{"formula": "LaNi2Ga", "sg": "R-3m", "xc": "hybrid DFT (HSE06)", "bulk modulus [GPa]": 91}
{"formula": "CuGePAs", "sg": "R3m", "xc": "DFT (PBEsol)", "bulk modulus [GPa]": 82}
{"formula": "Li2Ta2SeS3", "sg": "P3m1", "xc": "DFT (PBEsol)", "bulk modulus [GPa]": 87}
{"formula": "Ga6Sb3Se2S", "sg": "#12", "xc": "PET-OMAD-S (machine-learned potential)", "bulk modulus [GPa]": 63}
{"formula": "La2MgO2", "sg": "#139", "xc": "SevenNet-l3i5 (machine-learned potential)", "bulk modulus [GPa]": 46}
{"formula": "Ga3AlAsSbP2", "sg": "#25", "xc": "DFT (PBEsol)", "bulk modulus [GPa]": 72}
{"formula": "SrCa2Zn", "sg": "#99", "xc": "DFT (PBEsol)", "bulk modulus [GPa]": 22}
{"formula": "Sr4Mg4SiGe3", "sg": "#6", "xc": "PET-OMAD-S (machine-learned potential)", "bulk modulus [GPa]": 41}